Calculated properties

When YAuO (P4/nmm) is calculated with PBEsol, the softest optical mode frequency at q = 0 (negative if unstable) is 46.95 cm⁻¹.
We ran TASK on TiMnSb (Pnma) (remark: doubtful) and found that its electronic DOS in a window of about ±0.4 eV centered on the Fermi energy is 0.365 states/eV per atom, its spin polarization P close to the Fermi level is -82.94 % and its largest single-site spin moment (m_max) is 3.803 μB.
We ran PBEsol on the point defect P_Te (next to 6 Ca) in Ca2SrTe3 (P-3m1) (x_P = 8.33%) (remark: doubtful: the moment doesn't fit the electron count, so bands are partly filled on this k-mesh) and found that its calculated width of the largest electronic gap close to E_F is 1.245 eV and its calculated electronic gap between occupied and empty levels is 0.000 eV.
When Y2TaNbSi2 (P-4m2) is calculated with PBEsol, the electronic DOS in a window of about ±0.4 eV centered on the Fermi energy is 0.787 states/eV per atom.
When YAu3 (Pmmn) is calculated with optPBE-vdW, the electronic DOS in a window of about ±0.4 eV centered on the Fermi energy is 0.368 states/eV per atom.
When Ir4Zr3HfSb4 (P-42m) is calculated with vdW-DF3-opt2, the electronic DOS in a window of about ±0.4 eV centered on the Fermi energy is 0.354 states/eV per atom and the E_mix (ref. HfIrSb and ZrIrSb, both P-42m) is -14.04 meV/atom.
We ran HSE06 on the point defect Sb_Se (site 7 of 7) in Zn4Cd4Se7Te (P3m1) (x_Sb = 4.76%) and found that its calculated width of the largest electronic gap close to E_F is 0.725 eV, its calculated electronic gap between occupied and empty levels is 0.000 eV and its largest single-site spin moment (m_max) is 0.151 μB.
We ran PBEsol on Rb2H2Te (C2/c) and found that its K_0 is 13 GPa.